Calculated properties

Calculations on Si3Ge (P-4m2) with a substitutional B concentration of 7.5×10²⁰/cm³ (6.25% of Ge lattice sites) (ordered alloy, periodic array of neutral dopants, at the undoped r2SCAN lattice, no spin-orbit coupling) with LAK on r2SCAN geometries (remark: not checked against measurements) yield an εv − εF for the undoped host with a jellium background at matched hole concentration of 0.278 eV.
Calculations on heavily beryllium-doped InAs (F-43m, 1.1×10²¹ dopant atoms/cm³ on 6.25% of the indium sites) (periodic array of neutral dopants, at the undoped r2SCAN+rVV10 lattice, no spin-orbit coupling) with HSE06 on r2SCAN geometries (remark: not checked against measurements) yield a VBM position above EF of 0.288 eV and a conduction band edge energy measured from the Fermi level of 0.698 eV.
Calculations on 2H-WS2 (P63/mmc) substitutionally doped with nitrogen to 5.7×10²⁰ cm⁻³ (1.56% of the sulfur sites) (bulk layered crystal, periodic array of neutral dopants, at the undoped r2SCAN+rVV10 lattice, no spin-orbit coupling) with TASK on r2SCAN+rVV10 geometries (remark: not checked against measurements) yield a hole Fermi energy Ev − EF of the undoped host at equal hole density in the rigid-band approximation of 0.371 eV and a N(EF) of the undoped host with rigid bands at the same hole concentration of 2.5e+21 per eV per cm³.
With HSE06 on r2SCAN geometries, we obtain for substitutional Ge_(1−x)B_x (Fd-3m, x = 3.12%, [B] = 1.4×10²¹ cm⁻³) (periodic array of neutral dopants, at the undoped r2SCAN lattice, no spin-orbit coupling, conduction band edge taken at L) (remark: not checked against measurements) an εv − εF for the undoped host with a jellium background at matched hole concentration of 0.492 eV.
Calculations on GaAs (F-43m) with Cd replacing 3.12% of the Ga atoms (6.9×10²⁰ cm⁻³) (periodic array of neutral dopants, at the undoped r2SCAN lattice, no spin-orbit coupling) with HSE06 on r2SCAN geometries (remark: not checked against measurements) yield a VBM position above EF of 0.217 eV and a conduction band edge energy measured from the Fermi level of 1.450 eV.
With TASK on r2SCAN geometries, we obtain for diamond-structure Si (Fd-3m) in which Al replaces 0.781% of the atoms (N_Al = 3.9×10²⁰ cm⁻³) (periodic array of neutral dopants, at the undoped r2SCAN lattice, no spin-orbit coupling) (remark: not checked against measurements) an εv − εF for the undoped host with a jellium background at matched hole concentration of 0.187 eV.
With HSE06 on r2SCAN+rVV10 geometries, we obtain for 2H-WS2 (P63/mmc) substitutionally doped with phosphorus to 5.7×10²⁰ cm⁻³ (1.56% of the sulfur sites) (bulk layered crystal, periodic array of neutral dopants, at the undoped r2SCAN+rVV10 lattice, no spin-orbit coupling) (remark: not checked against measurements) a hole Fermi energy Ev − EF of the undoped host at equal hole density in the rigid-band approximation of 0.382 eV and a N(EF) of the undoped host with rigid bands at the same hole concentration of 2.5e+21 per eV per cm³.
Calculations on heavily carbon-doped InP (F-43m, 1.2×10²¹ dopant atoms/cm³ on 6.25% of the phosphorus sites) (periodic array of neutral dopants, at the undoped r2SCAN+rVV10 lattice, no spin-orbit coupling) with r2SCAN meta-GGA (remark: not checked against measurements) yield a hole Fermi energy Ev − EF of the undoped host at equal hole density in the rigid-band approximation of 0.273 eV and a N(EF) of the undoped host with rigid bands at the same hole concentration of 7.1e+21 per eV per cm³.
With TASK on r2SCAN geometries, we obtain for 4H-SiC (space group P6₃mc) in which B replaces 6.25% of the Si atoms (3.0×10²¹ cm⁻³) (periodic array of neutral dopants, site beside 4 C (hexagonal), at the undoped r2SCAN lattice, site symmetry 3m, no spin-orbit coupling) (remark: not checked against measurements; another form is close in energy, and other methods may prefer it) a hole Fermi energy Ev − EF of the undoped host at equal hole density in the rigid-band approximation of 0.347 eV and a N(EF) of the undoped host with rigid bands at the same hole concentration of 1.4e+22 per eV per cm³.
Calculations on InAs (F-43m) with Cd replacing 3.12% of the In atoms (5.6×10²⁰ cm⁻³) (periodic array of neutral dopants, at the undoped r2SCAN+rVV10 lattice, no spin-orbit coupling) with r2SCAN meta-GGA (remark: not checked against measurements) yield an εv − εF for the undoped host with a jellium background at matched hole concentration of 0.181 eV.
Calculations on 2H-WS2 (P63/mmc) substitutionally doped with arsenic to 5.7×10²⁰ cm⁻³ (1.56% of the sulfur sites) (bulk layered crystal, periodic array of neutral dopants, at the undoped r2SCAN+rVV10 lattice, no spin-orbit coupling) with r2SCAN on r2SCAN+rVV10 geometries (remark: not checked against measurements) yield an εv − εF for the undoped host with a jellium background at matched hole concentration of 0.356 eV.
With r2SCAN meta-GGA, we obtain for GaAs (F-43m) with Zn replacing 3.7% of the Ga atoms (8.1×10²⁰ cm⁻³) (periodic array of neutral dopants, at the undoped r2SCAN lattice, no spin-orbit coupling) (remark: not checked against measurements) an εv − εF for the undoped host with a jellium background at matched hole concentration of 0.251 eV.